Computed values

Crystal & Space group & System & Method & Remark & Surface energy [J m⁻²] \\
\hline
Ti2GeN & R-3m & (11-20) surface, 9.0 Å film & LDA & doubtful: it includes the strain energy of another functional's geometry & 2.20 \\
(11-20) rhombohedral V3PO7 surface & R3m & 8.0 Å film & r2SCAN & - & 1.55 \\
(11-20) hexagonal ordered W0.5Mo0.5Ge surface & P-6m2 & 11.1 Å film & r2SCAN & - & 2.18 \\
Y2RhAl4Ge2 & I4/mmm & (001) surface, 9.8 Å film & r²SCAN+rVV10 & - & 1.20 \\
(010) orthorhombic ordered In0.6Al0.4P0.8As0.2 surface & Imm2 & 8.1 Å film & r2SCAN & - & 0.79 \\
(11-20) rhombohedral ordered CdS0.2Se0.2Te0.6 surface & R3m & 4.4 Å film & PBEsol & - & 0.23 \\
MgMnCu2S4 & I-42m & (100) surface, 5.3 Å film & r²SCAN+rVV10 & doubtful: it includes the strain energy of another functional's geometry & 1.16 \\
(10-10) hexagonal Ti2Al surface & P63/mmc & 7.8 Å film & MEAM (force field) & - & 1.76 \\
(0001) rhombohedral Mn3C2 surface & R-3c & 6.6 Å film & PET-OMat-S (machine-learned potential) & - & 2.44 \\
(10-10) hexagonal Ba2LaAg6 surface & P6/mmm & 14.4 Å film & PBEsol & - & 0.75 \\
(0001) trigonal SnNi2Se3 surface & P-3m1 & 5.1 Å film & r²SCAN-L & doubtful: it includes the strain energy of another functional's geometry & 0.28 \\
(001) tetragonal Nb4CrN5 surface & I4/m & 8.6 Å film & SevenNet-l3i5 (machine-learned potential) & - & 1.06 \\